DFT results

1. orthorhombic RhAgPtNiAl4 (Pmmm, orthorhombic): PET-OMat-S (machine-learned potential) Hill shear modulus 44.93 GPa, Young's modulus E in the Hill approximation 122.7 GPa, isotropic Poisson ratio (VRH) 0.365, aggregate compressional wave velocity VP 5.016 km s⁻¹, transverse elastic wave velocity in the polycrystal 2.313 km s⁻¹, Debye temperature ΘD from the average sound velocity 320.8 K
2. monoclinic Cd2Ge3O8 (C2/m, monoclinic): MACE-MPA-0 (machine-learned potential) Hill shear modulus 49.24 GPa, Young's modulus E in the Hill approximation 131.9 GPa, isotropic Poisson ratio (VRH) 0.340, aggregate compressional wave velocity VP 5.766 km s⁻¹, transverse elastic wave velocity in the polycrystal 2.840 km s⁻¹, Debye temperature ΘD from the average sound velocity 415.4 K